Relaxed structures from a DFT study of Si on Hf's site near the interface of monoclinic HfO2(001) on amorphous SiO2

They can include metastable forms and reference structures, such as a clean host or a free molecule. Learned potentials proposed many of the starting structures, and made any amorphous part.

A periodic cell (Hf49O178Si40, charge +1, net moment 1 μB), relaxed in r2SCAN:
267
Lattice="11.4649 0 0 0.1224 11.5557 0 0 0 26.6217" pbc="T T T"
O 10.495 1.827 0.042
O 0.533 4.045 0.035
O 1.076 6.645 0.078
O 7.93 8.884 0.143
O 3.456 11.259 0.103
O 5.778 4.451 0.203
O 3.004 8.577 0.237
Si 4.637 5.691 0.393
O 2.777 2.234 0.478
O 0.641 9.228 0.524
O 7.445 0.248 0.582
O 9.624 5.245 0.594
O 5.583 6.945 0.646
Hf 5.688 11.35 0.613
Hf 10.014 8.998 0.967
Hf 7.666 4.56 1.112
Hf 0.746 2.236 1.208
Hf 9.115 0.8 1.355
Hf 4.615 3.021 1.444
O 8.21 2.755 1.631
O 3.776 4.963 1.588
Hf 0.183 5.596 1.571
Hf 2.368 10.11 1.611
Hf 6.819 8.023 1.699
O 1.157 0.336 1.778
O 5.791 9.724 1.841
O 10.639 7.353 1.993
O 5.435 1.39 2.368
O 7.725 6.115 2.412
O 10.084 10.697 2.381
O 0.932 3.763 2.523
O 3.175 8.478 2.616
O 10.753 1.783 2.695
O 6.248 4.002 2.706
O 8.589 8.648 2.707
O 3.817 10.992 2.812
O 1.602 6.245 2.892
O 8.129 0.605 3.237
O 3.478 2.866 3.167
O 10.347 5.134 3.243
O 1.149 9.769 3.293
O 5.858 7.58 3.45
Hf 0.164 0.038 3.658
Hf 7.12 2.318 3.656
Hf 2.559 4.668 3.735
Hf 9.498 6.961 3.709
Hf 4.796 9.362 3.741
Hf 3.935 1.053 4.059
Hf 10.836 3.38 4.141
Hf 6.286 5.678 4.149
Hf 1.732 7.947 4.123
Hf 8.641 10.324 4.079
O 1.9 0.811 4.406
O 8.824 3.072 4.445
O 6.625 10.054 4.414
O 4.301 5.37 4.452
O 11.195 7.57 4.57
O 5.846 1.353 5.011
O 10.512 10.58 5.038
O 1.296 3.673 5.092
O 8.198 5.941 5.082
O 3.631 8.262 5.142
O 11.121 1.497 5.322
O 6.574 3.805 5.333
O 4.354 10.75 5.344
O 2.059 6.093 5.426
O 8.924 8.409 5.359
O 3.565 2.078 5.89
O 1.34 8.978 5.92
O 8.25 11.323 5.891
O 10.476 4.38 5.956
O 5.939 6.605 6.009
Hf 1.559 1.75 6.295
Hf 8.456 4.073 6.33
Hf 10.822 8.634 6.349
Hf 6.261 10.97 6.291
Hf 3.916 6.369 6.38
Hf 9.876 0.431 6.705
Hf 5.301 2.767 6.71
Hf 3.081 9.663 6.746
Hf 0.75 5.08 6.802
Hf 7.68 7.359 6.773
O 2.121 11.463 7.032
O 8.935 2.247 7.097
O 4.357 4.55 7.132
O 6.695 9.136 7.077
O 11.297 6.871 7.231
O 6.186 1.056 7.634
O 10.86 10.29 7.636
O 1.632 3.361 7.705
O 8.557 5.661 7.745
O 3.986 7.964 7.752
O 0.074 1.301 7.939
O 4.763 10.525 7.924
O 6.991 3.639 7.967
O 2.429 5.924 8.041
O 9.329 8.204 8.024
O 8.795 0.089 8.499
O 4.261 2.441 8.526
O 1.992 9.312 8.505
O 11.14 4.722 8.621
O 6.644 7.04 8.657
Hf 7.891 1.887 8.894
Hf 5.648 8.817 8.94
Hf 1.068 11.126 8.88
Hf 3.308 4.221 8.98
Hf 10.212 6.53 9.077
Hf 4.682 0.606 9.28
Hf 0.144 2.905 9.377
Hf 7.085 5.218 9.429
Hf 9.364 9.842 9.358
Hf 2.477 7.563 9.461
O 2.687 0.264 9.661
O 7.376 9.535 9.719
O 9.617 2.452 9.848
O 5.082 4.901 9.851
O 0.513 7.109 9.921
O 6.576 0.849 10.233
O 11.246 10.137 10.199
O 2.014 3.184 10.301
O 8.953 5.384 10.386
O 4.419 7.743 10.379
O 0.444 1.003 10.545
O 7.314 3.303 10.519
O 5.12 10.241 10.506
O 2.819 5.612 10.635
O 9.675 7.926 10.727
O 4.302 1.621 11.066
O 2.098 8.845 11.108
O 8.954 10.966 11.124
O 11.239 3.872 11.256
Hf 2.299 1.216 11.536
O 6.709 6.126 11.514
Hf 9.2 3.636 11.588
Hf 4.702 5.922 11.633
Hf 7.046 10.465 11.6
Hf 0.103 8.253 11.721
Hf 6.117 2.199 11.786
Hf 10.739 11.539 11.836
Hf 3.846 9.472 11.901
Hf 1.546 4.595 12.039
O 3.011 11.147 12.348
Hf 8.403 7.04 12.397
O 7.519 8.77 12.377
O 4.997 3.855 12.477
O 1.458 6.88 12.575
O 10.977 9.835 12.713
O 9.628 1.663 12.781
O 7.199 0.673 12.866
O 2.532 2.892 12.854
O 7.595 3.078 13.036
O 4.008 7.708 12.991
O 9.345 4.936 13.099
O 5.449 10.511 13.077
O 0.679 0.652 13.154
O 10.479 7.068 13.171
O 3.282 5.39 13.268
Si 3.993 3.106 13.548
O 4.767 1.594 13.609
Si 8.239 1.711 13.637
Si 2.716 6.884 13.591
O 0.468 4.778 13.659
Si 10.581 5.583 13.952
Si 5.028 0.043 14.244
O 1.594 9.816 14.261
O 8.095 6.946 14.379
Si 0.83 11.286 14.477
O 3.912 3.545 15.055
O 2.312 7.397 15.072
O 3.932 11.007 15.083
O 10.797 11.019 15.092
O 8.203 1.679 15.258
O 6.142 0.24 15.385
Si 1.6 8.784 15.531
O 10.419 5.393 15.557
O 8.944 9.14 15.6
O 1.539 0.415 15.71
Si 8.24 7.671 15.798
O 11.511 8.602 15.915
Si 10.363 9.759 16.033
Si 6.901 1.376 16.232
Si 2.905 11.107 16.312
O 6.003 2.725 16.442
O 6.774 7.817 16.439
Si 4.617 3.581 16.497
O 2.42 9.589 16.688
O 4.804 5.149 16.82
O 9.066 6.917 17.006
Si 10.285 5.863 17.099
O 3.526 2.957 17.502
O 3.431 0.301 17.575
O 0.195 6.566 17.594
O 10.324 10.258 17.555
O 7.247 0.767 17.689
O 4.591 7.708 17.701
Si 6.104 8.312 17.805
O 6.351 9.898 17.862
Si 4.235 6.142 17.971
O 2.658 5.976 18.173
O 10.037 4.703 18.255
Si 3.097 1.679 18.372
O 1.528 1.691 18.721
Si 7.076 11.072 18.707
Si 1.236 6.366 18.808
Si 10.112 10.554 19.116
O 6.69 7.714 19.215
O 5.026 5.669 19.305
O 8.506 10.667 19.373
O 10.775 0.356 19.485
O 4.02 1.732 19.683
Si 10.74 4.379 19.715
O 1.368 7.714 19.674
O 0.683 5.179 19.758
Si 0.413 1.46 19.876
O 5.994 11.382 19.867
O 11.042 2.828 20.008
O 10.783 9.376 20.02
Si 6.191 6.455 20.092
O 7.438 5.491 20.392
O 1.859 10.13 20.493
Si 0.781 8.91 20.56
Si 4.861 0.783 20.671
O 9.839 4.853 20.985
O 1.22 1.01 21.237
O 5.869 1.711 21.517
O 5.519 6.84 21.535
O 3.728 0.001 21.561
Si 8.373 4.996 21.609
Si 2.247 11.252 21.609
O 5.239 4.194 21.994
O 0.679 8.464 22.128
O 7.773 3.573 22.17
Si 6.268 2.994 22.374
Si 5.052 5.697 22.574
O 8.331 6.109 22.82
O 3.554 5.861 23.113
O 1.81 10.629 23.068
Si 0.905 9.32 23.483
O 6.078 2.47 23.914
O 5.979 5.772 23.91
Si 7.385 6.513 24.079
O 10.929 9.747 24.067
O 10.164 0.651 24.286
O 7.148 8.079 24.33
O 11.358 2.943 24.371
O 1.635 4.883 24.383
Si 3.197 5.129 24.51
O 8.37 10.316 24.466
O 3.593 1.271 24.607
O 1.583 8.44 24.68
O 3.99 3.744 24.76
O 10.576 5.39 24.774
Si 9.885 10.713 24.801
Si 4.798 2.358 24.868
Si 0.305 4.352 25.063
Si 11.124 1.574 25.156
Si 7.322 9.384 25.286
O 8.047 5.885 25.459
O 1.131 0.977 25.635
O 5.979 10.196 25.636
O 3.67 6.017 25.769
Si 9.636 6.145 25.837
Si 2.742 1 25.961
O 10.02 7.674 26.003
Si 1.501 8.117 26.27
O 5.267 1.88 26.376
O 10.01 10.759 26.425

A periodic cell (Hf49O178Si40, charge +1, net moment 1 μB), relaxed in r2SCAN:
267
Lattice="11.4649 0 0 0.1224 11.5557 0 0 0 26.6217" pbc="T T T"
O 0.502 3.977 0.033
O 10.479 1.775 0.086
O 7.915 8.837 0.147
O 3.393 11.162 0.08
O 6.131 4.171 0.233
O 2.979 7.974 0.396
O 2.784 2.196 0.497
O 9.642 5.271 0.546
Si 3.904 6.534 0.453
O 0.762 9.149 0.529
O 7.451 0.214 0.638
O 5.426 7.03 0.624
Hf 5.674 11.39 0.678
Hf 10.002 8.97 0.97
Hf 0.773 2.198 1.205
Hf 7.738 4.504 1.196
Hf 4.694 3.251 1.299
Hf 9.114 0.78 1.405
O 3.661 5.205 1.433
Hf 0.131 5.546 1.565
Hf 2.379 10.034 1.644
Hf 6.767 7.986 1.67
O 1.174 0.272 1.792
O 8.276 2.696 1.782
O 5.797 9.723 1.886
O 10.627 7.335 1.999
O 5.449 1.524 2.327
O 7.704 6.176 2.426
O 10.101 10.688 2.412
O 0.917 3.758 2.525
O 10.788 1.757 2.726
O 8.583 8.664 2.707
O 6.257 4.059 2.773
O 3.204 8.538 2.797
O 3.862 11.054 2.777
O 1.555 6.278 2.894
O 3.527 3 3.119
O 10.283 5.106 3.231
O 8.12 0.579 3.289
O 1.136 9.755 3.311
O 5.85 7.6 3.482
Hf 7.114 2.32 3.644
Hf 0.178 0.022 3.658
Hf 2.539 4.702 3.719
Hf 9.48 6.973 3.695
Hf 4.795 9.39 3.773
Hf 3.945 1.158 3.962
Hf 10.827 3.367 4.137
Hf 6.279 5.707 4.141
Hf 8.647 10.31 4.09
Hf 1.76 7.952 4.171
O 1.915 0.864 4.377
O 8.827 3.053 4.496
O 4.28 5.427 4.456
O 6.646 10.06 4.46
O 11.183 7.588 4.584
O 5.827 1.343 5.002
O 1.285 3.692 5.09
O 8.193 5.944 5.099
O 10.52 10.573 5.073
O 11.134 1.495 5.344
O 3.664 8.255 5.257
O 6.569 3.803 5.359
O 8.91 8.409 5.374
O 4.336 10.756 5.367
O 2.046 6.107 5.45
O 3.568 2.121 5.857
O 8.258 11.325 5.933
O 10.473 4.395 5.965
O 1.349 8.984 5.98
O 5.943 6.593 6.054
Hf 1.581 1.756 6.268
Hf 8.451 4.08 6.323
Hf 10.818 8.644 6.342
Hf 6.261 10.981 6.281
Hf 3.923 6.386 6.382
Hf 9.881 0.441 6.705
Hf 5.304 2.767 6.687
Hf 0.739 5.082 6.788
Hf 7.68 7.365 6.772
Hf 3.109 9.672 6.773
O 2.113 11.466 7.042
O 8.949 2.265 7.128
O 4.352 4.546 7.143
O 6.674 9.133 7.099
O 11.295 6.876 7.25
O 6.193 1.073 7.645
O 1.632 3.373 7.705
O 10.87 10.302 7.671
O 8.556 5.674 7.77
O 3.985 7.955 7.822
O 0.078 1.317 7.956
O 6.991 3.653 7.985
O 9.331 8.222 8.027
O 4.766 10.535 7.952
O 2.425 5.928 8.059
O 8.814 0.114 8.523
O 4.255 2.433 8.525
O 2.026 9.328 8.611
O 11.144 4.729 8.652
O 6.65 7.052 8.704
Hf 7.897 1.901 8.892
Hf 5.659 8.82 8.946
Hf 1.063 11.143 8.877
Hf 3.313 4.205 8.951
Hf 10.215 6.543 9.069
Hf 4.694 0.616 9.278
Hf 9.373 9.861 9.345
Hf 0.142 2.901 9.366
Hf 7.09 5.218 9.424
Hf 2.475 7.521 9.444
O 2.695 0.276 9.659
O 7.386 9.58 9.71
O 9.621 2.464 9.88
O 5.067 4.912 9.87
O 0.497 7.143 9.946
O 6.578 0.863 10.25
O 11.264 10.124 10.242
O 2.03 3.146 10.293
O 8.952 5.406 10.416
O 4.391 7.747 10.444
O 0.449 0.997 10.547
O 7.315 3.318 10.533
O 5.141 10.238 10.528
O 2.779 5.599 10.652
O 9.627 7.967 10.716
O 4.31 1.61 11.091
O 8.965 10.998 11.125
O 2.087 8.794 11.205
O 11.269 3.824 11.302
Hf 2.311 1.178 11.525
O 6.697 6.116 11.549
Hf 9.211 3.662 11.599
Hf 4.704 5.926 11.642
Hf 7.071 10.502 11.584
Hf 11.469 8.37 11.705
Hf 6.125 2.223 11.791
Hf 10.605 0.051 11.857
Hf 1.607 4.504 11.985
Hf 3.955 9.459 11.962
O 2.993 11.078 12.307
Hf 8.379 7.063 12.378
O 7.48 8.781 12.358
O 4.964 3.848 12.518
O 1.537 7.26 12.617
O 9.63 1.69 12.826
O 10.921 9.915 12.763
O 7.2 0.708 12.88
O 2.526 2.854 12.871
O 7.602 3.115 13.047
O 9.424 4.952 13.106
O 10.462 7.158 13.142
O 4.116 7.723 13.086
O 5.466 10.514 13.096
O 0.698 0.665 13.165
O 3.222 5.458 13.23
O 4.762 1.564 13.638
Si 3.988 3.05 13.576
O 0.597 5.099 13.558
Si 8.232 1.747 13.664
Si 2.779 6.961 13.653
Si 10.617 5.69 13.93
Si 5.047 0.029 14.283
O 1.593 9.842 14.294
O 8.122 6.954 14.362
Si 0.839 11.312 14.502
O 3.853 3.522 15.066
O 2.348 7.428 15.135
O 3.948 10.97 15.099
O 10.82 11.052 15.15
O 8.188 1.713 15.283
O 6.163 0.234 15.411
O 10.512 5.424 15.526
Si 1.602 8.815 15.567
O 8.958 9.146 15.601
O 1.58 0.464 15.702
Si 8.26 7.672 15.789
O 11.512 8.609 15.924
Si 10.368 9.772 16.06
Si 6.892 1.392 16.262
Si 2.92 11.136 16.328
O 5.972 2.731 16.432
O 6.793 7.8 16.427
Si 4.59 3.597 16.498
O 4.77 5.18 16.743
O 2.4 9.636 16.728
O 9.09 6.893 16.973
Si 10.329 5.865 17.084
O 3.529 2.998 17.545
O 3.478 0.346 17.56
O 0.213 6.594 17.599
O 10.318 10.243 17.588
O 7.234 0.786 17.718
O 4.61 7.724 17.683
Si 6.134 8.302 17.8
O 6.417 9.883 17.846
Si 4.241 6.157 17.933
O 10.084 4.693 18.224
O 2.668 6.003 18.163
Si 3.127 1.697 18.402
O 1.56 1.673 18.748
Si 7.087 11.066 18.723
Si 1.252 6.388 18.816
O 5.059 5.628 19.223
O 6.708 7.682 19.201
Si 10.125 10.56 19.15
O 8.519 10.692 19.401
O 10.796 0.363 19.495
O 4.06 1.733 19.701
Si 10.761 4.385 19.709
O 1.385 7.737 19.673
O 0.699 5.196 19.755
Si 0.437 1.461 19.903
O 5.967 11.325 19.855
O 11.075 2.836 20.008
Si 6.197 6.406 20.056
O 10.8 9.387 20.054
O 7.435 5.432 20.355
O 1.877 10.141 20.516
Si 0.803 8.917 20.586
Si 4.889 0.765 20.687
O 9.84 4.861 20.959
O 1.233 1.01 21.268
O 5.961 1.661 21.486
O 5.48 6.778 21.475
O 3.745 0.014 21.587
Si 8.373 4.992 21.597
Si 2.264 11.252 21.646
O 5.287 4.129 21.946
O 0.718 8.445 22.142
O 7.811 3.564 22.192
Si 6.313 2.948 22.37
Si 5.05 5.625 22.526
O 8.297 6.153 22.753
O 3.528 5.682 23.009
O 1.829 10.609 23.095
Si 0.931 9.289 23.512
O 6.054 2.406 23.888
O 5.968 5.77 23.855
Si 7.359 6.544 24.037
O 10.942 9.709 24.063
O 10.154 0.599 24.312
O 1.643 4.684 24.344
O 7.066 8.105 24.307
O 11.238 2.913 24.392
Si 3.188 5.043 24.457
O 8.373 10.281 24.497
O 3.547 1.263 24.596
O 10.607 5.403 24.735
O 1.613 8.404 24.698
Si 9.895 10.657 24.819
Si 4.79 2.311 24.867
O 4.055 3.743 24.878
Si 0.278 4.307 25.058
Si 11.087 1.543 25.187
Si 7.291 9.376 25.304
O 8.087 5.962 25.378
O 3.551 6.119 25.564
O 1.113 0.991 25.666
O 5.975 10.215 25.695
Si 9.659 6.175 25.786
Si 2.737 0.962 25.978
O 10.044 7.709 25.985
Si 1.493 7.964 26.259
O 5.214 1.798 26.366
O 10.045 10.698 26.442
O 0.91 6.518 26.602

A periodic cell (Hf49O178Si40, charge +2), relaxed in r2SCAN:
267
Lattice="11.4649 0 0 0.1224 11.5557 0 0 0 26.6217" pbc="T T T"
O 10.499 1.82 0.045
O 0.539 4.045 0.037
O 1.044 6.672 0.063
O 7.932 8.871 0.142
O 3.475 11.272 0.125
O 5.764 4.458 0.218
O 2.95 8.614 0.201
Si 4.617 5.695 0.41
O 2.784 2.237 0.485
O 0.608 9.235 0.517
O 7.444 0.237 0.594
O 9.623 5.23 0.6
Hf 5.678 11.338 0.624
O 5.558 6.949 0.676
Hf 10.012 8.998 0.968
Hf 7.661 4.556 1.11
Hf 0.754 2.223 1.204
Hf 9.117 0.798 1.351
Hf 4.615 3.016 1.441
O 8.205 2.748 1.636
O 3.764 4.956 1.61
Hf 0.186 5.597 1.565
Hf 2.386 10.061 1.594
Hf 6.819 8.019 1.702
O 1.167 0.318 1.778
O 5.8 9.718 1.862
O 10.631 7.346 1.994
O 5.444 1.393 2.377
O 7.728 6.111 2.413
O 10.085 10.695 2.381
O 0.938 3.759 2.522
O 10.762 1.776 2.696
O 6.252 4.004 2.713
O 3.186 8.495 2.712
O 8.59 8.648 2.717
O 3.832 10.987 2.812
O 1.607 6.252 2.889
O 8.137 0.602 3.245
O 3.483 2.857 3.177
O 10.358 5.132 3.249
O 1.135 9.744 3.289
O 5.875 7.578 3.473
Hf 0.176 0.021 3.641
Hf 7.125 2.313 3.65
Hf 2.571 4.664 3.718
Hf 9.506 6.958 3.706
Hf 4.798 9.352 3.757
Hf 3.943 1.042 4.052
Hf 10.847 3.372 4.13
Hf 6.293 5.672 4.144
Hf 1.752 7.938 4.145
Hf 8.646 10.322 4.076
O 1.907 0.796 4.411
O 8.832 3.071 4.446
O 6.637 10.059 4.43
O 4.305 5.375 4.458
O 11.2 7.574 4.577
O 5.853 1.342 5.019
O 10.519 10.569 5.045
O 1.305 3.666 5.09
O 8.203 5.934 5.086
O 3.654 8.249 5.203
O 11.127 1.49 5.322
O 6.578 3.795 5.336
O 2.063 6.085 5.43
O 8.924 8.403 5.367
O 4.354 10.741 5.36
O 3.572 2.063 5.901
O 8.26 11.319 5.904
O 10.484 4.373 5.961
O 5.948 6.586 6.028
O 1.353 8.976 5.954
Hf 1.566 1.744 6.283
Hf 8.464 4.07 6.318
Hf 10.821 8.635 6.343
Hf 6.273 10.967 6.288
Hf 3.926 6.366 6.378
Hf 9.885 0.431 6.695
Hf 5.311 2.756 6.699
Hf 0.752 5.072 6.789
Hf 7.687 7.353 6.767
Hf 3.103 9.663 6.763
O 2.116 11.451 7.041
O 8.94 2.246 7.102
O 4.356 4.535 7.132
O 6.689 9.125 7.085
O 11.299 6.865 7.232
O 6.196 1.053 7.644
O 1.638 3.36 7.708
O 10.87 10.292 7.652
O 8.563 5.659 7.75
O 3.988 7.951 7.788
O 0.077 1.308 7.941
O 4.769 10.522 7.938
O 6.996 3.639 7.968
O 2.432 5.92 8.046
O 9.335 8.207 8.024
O 8.813 0.097 8.509
O 4.277 2.436 8.536
O 11.148 4.721 8.635
O 2.015 9.316 8.568
O 6.654 7.039 8.678
Hf 7.896 1.886 8.888
Hf 5.66 8.809 8.94
Hf 1.063 11.135 8.876
Hf 3.318 4.203 8.959
Hf 10.216 6.528 9.064
Hf 4.69 0.602 9.277
Hf 9.374 9.847 9.348
Hf 0.144 2.9 9.367
Hf 7.091 5.208 9.418
Hf 2.48 7.528 9.448
O 2.686 0.284 9.645
O 7.387 9.555 9.709
O 9.622 2.461 9.859
O 5.079 4.905 9.855
O 0.505 7.124 9.923
O 6.579 0.847 10.244
O 11.265 10.117 10.223
O 2.023 3.164 10.3
O 8.953 5.391 10.397
O 4.408 7.741 10.414
O 0.442 0.999 10.54
O 7.314 3.303 10.521
O 5.135 10.23 10.51
O 2.807 5.598 10.636
O 9.651 7.943 10.723
O 4.304 1.599 11.082
O 8.963 10.974 11.122
O 2.098 8.782 11.178
O 11.258 3.849 11.287
Hf 2.301 1.201 11.522
O 6.705 6.111 11.53
Hf 9.203 3.643 11.589
Hf 4.711 5.905 11.64
Hf 7.056 10.493 11.582
Hf 11.514 8.306 11.708
Hf 10.612 0.017 11.846
Hf 6.122 2.206 11.789
Hf 3.919 9.432 11.926
Hf 1.585 4.556 11.99
O 7.476 8.767 12.349
O 2.992 11.079 12.275
Hf 8.386 7.048 12.373
O 4.982 3.846 12.488
O 1.478 6.987 12.572
O 10.948 9.87 12.73
O 9.633 1.672 12.801
O 7.201 0.688 12.87
O 2.524 2.877 12.854
O 7.606 3.093 13.034
O 4.046 7.685 13.039
O 0.71 0.649 13.142
O 9.388 4.95 13.094
O 5.444 10.516 13.076
O 10.465 7.127 13.162
O 3.25 5.394 13.25
O 4.756 1.58 13.619
Si 3.986 3.083 13.562
O 0.547 4.981 13.626
Si 2.735 6.889 13.625
Si 8.24 1.724 13.652
Si 10.583 5.655 13.947
Si 5.034 0.038 14.263
O 1.588 9.817 14.263
O 8.097 6.953 14.358
Si 0.839 11.293 14.479
O 3.89 3.548 15.056
O 2.297 7.398 15.09
O 3.93 10.99 15.077
O 10.801 11.045 15.084
O 8.195 1.691 15.268
O 6.153 0.232 15.39
O 10.436 5.398 15.537
Si 1.588 8.795 15.543
O 8.941 9.153 15.554
O 1.553 0.426 15.702
Si 8.242 7.689 15.783
O 11.497 8.624 15.917
Si 10.347 9.784 16.02
Si 6.894 1.38 16.246
Si 2.91 11.113 16.318
O 5.985 2.722 16.425
O 6.78 7.832 16.427
Si 4.603 3.585 16.5
O 2.413 9.6 16.694
O 4.803 5.153 16.807
O 9.081 6.929 16.971
Si 10.295 5.871 17.09
O 3.516 2.965 17.507
O 10.269 10.288 17.533
O 3.448 0.315 17.565
O 0.21 6.568 17.567
O 7.229 0.777 17.702
O 4.594 7.709 17.682
Si 6.105 8.317 17.8
O 6.346 9.904 17.855
Si 4.238 6.145 17.966
O 10.034 4.717 18.239
O 2.662 5.975 18.161
Si 3.091 1.682 18.377
O 1.518 1.674 18.703
Si 7.056 11.076 18.718
Si 1.241 6.371 18.794
Si 10.087 10.565 19.104
O 6.69 7.715 19.206
O 5.029 5.672 19.296
O 8.486 10.674 19.383
O 10.757 0.361 19.472
O 1.371 7.727 19.643
O 4.004 1.737 19.691
Si 10.736 4.387 19.704
O 0.677 5.191 19.743
Si 0.4 1.462 19.862
O 5.965 11.379 19.868
O 11.037 2.835 19.979
O 10.77 9.371 19.972
Si 6.191 6.458 20.09
O 7.439 5.497 20.389
Si 0.765 8.916 20.526
O 1.837 10.142 20.473
Si 4.839 0.782 20.682
O 9.836 4.853 20.975
O 1.201 1.018 21.226
O 5.85 1.705 21.527
O 5.515 6.839 21.532
O 3.702 0.002 21.565
Si 8.371 4.991 21.604
Si 2.22 11.255 21.6
O 5.237 4.196 21.995
O 0.64 8.464 22.088
O 7.769 3.565 22.156
Si 6.263 2.992 22.372
Si 5.049 5.698 22.574
O 8.331 6.096 22.824
O 3.554 5.864 23.121
O 1.763 10.626 23.051
Si 0.854 9.312 23.447
O 6.083 2.476 23.917
O 5.974 5.773 23.913
O 10.874 9.736 24.029
Si 7.384 6.504 24.079
O 10.165 0.65 24.286
O 7.158 8.072 24.332
O 11.368 2.933 24.374
O 1.634 4.88 24.381
Si 3.196 5.127 24.514
O 8.339 10.336 24.473
O 3.601 1.268 24.614
O 1.507 8.419 24.639
O 3.993 3.744 24.767
O 10.57 5.374 24.775
Si 9.862 10.716 24.788
Si 4.805 2.359 24.871
Si 0.309 4.345 25.061
Si 11.13 1.566 25.157
Si 7.314 9.377 25.287
O 8.039 5.874 25.466
O 1.138 0.975 25.65
O 5.968 10.177 25.657
O 3.649 6.01 25.787
Si 9.63 6.123 25.838
Si 2.752 0.999 25.967
O 10.01 7.657 26.009
Si 1.502 8.147 26.239
O 5.276 1.881 26.382
O 9.996 10.753 26.416
